DFT results

| formula | space group | theory | result |
|---|---|---|---|
| Cs2Co2PdSe4 | #69 | r2SCAN+rVV10 | electrons per atom (filled shells, Cs 5p) 6.0; band centre from the valence band top (filled shells, Cs 5p) -9.10 eV; electrons per atom (filled shells, Co 3d) 7.7; band centre from the valence band top (filled shells, Co 3d) -1.71 eV; electrons per atom (filled shells, Pd 4d) 9.1; band centre from the valence band top (filled shells, Pd 4d) -2.98 eV |
| NiRhF6 | #148 | r2SCAN+U | nearest neighbours (Rh–F) 1.92 Å; nearest neighbours (Ni–F) 1.99 Å |
| HfGeSi | #63 | r2SCAN | mean Bader basin volume (Hf) 13.8 Å³; mean Bader basin volume (Ge) 19.5 Å³; mean Bader basin volume (Si) 17.8 Å³ |
| Mg2ZnIn | #123 | r2SCAN | unscreened plasma energy of free electrons 9.09 eV; lowest plasmon 11.61 eV; plasmonic quality −ε1/ε2 at 633 nm 0.65; sunlight absorbed by an opaque piece 16 %; daylight through a 10 nm film 12 %; width of hyperbolic range 0.00 eV |
| Mg14BiSb | #187 | r2SCAN | mean Bader basin volume (Mg) 13.5 Å³; mean Bader basin volume (Bi) 53.2 Å³; mean Bader basin volume (Sb) 52.1 Å³ |
| NaTiSbO5 | #15 | r2SCAN | formation energy -2.34 eV per atom |
| Y4ZrIr5 | #123 | r2SCAN | interband ε2 (0.5 eV) 101; interband ε2 (0.75 eV) 63; interband ε2 (1 eV) 41; interband ε2 (1.25 eV) 27; interband ε2 (1.5 eV) 18; interband ε2 (2 eV) 11 |
| Cs3Rb3VBr8 | #166 | r2SCAN+U+rVV10 | site moments (V) 2.65 μB |